Calculations on PbSrBa$_2$Te$_4$ [P2/m] with DFT-r2SCAN yield a density of 5.587 g/cm³, a mean nearest-neighbour (NN) spacing of 3.385 Å, a unit-cell edge length a of 8.376 Å, a lattice parameter b of 4.841 Å, a lattice parameter c of 8.395 Å and a conventional-cell β of 109.5 degrees. With DFT-PBEsol, we obtain for NbTi$_2$W$_6$Ta$_3$ [Immm] a bulk modulus K of 241 GPa. Calculations on AuSrGe$_3$ [I4mm] with SOGGA yield a N(E) within ~0.2 eV of E$_F$ of 0.240 states/eV per atom. Calculations on RbCs$_3$O$_4$ [C2] with MACE-MPA-0 (machine-learned potential) yield a ΔE$_f$ of -1.11 eV atom⁻¹. With DFT-PBEsol, we obtain for KCuH2 [I-42d] a bulk modulus K of 35 GPa. Calculations on CuSc$_2$Mg [P4/mmm] with MACE-MPA-0 (machine-learned potential) yield a bulk modulus K of 56 GPa. With r2SCAN+SOC, we obtain for Pd5Sn7 [I4mm] a N(E) within ~0.4 eV of E$_F$ of 0.357 states/eV per atom. With DFT-HSE06, we obtain for BaSrS2O8 [R-3] (at 10 GPa) (remark: without LO-TO splitting) a highest phonon wavenumber at q = 0 (without LO–TO splitting) of 1221 cm^-1.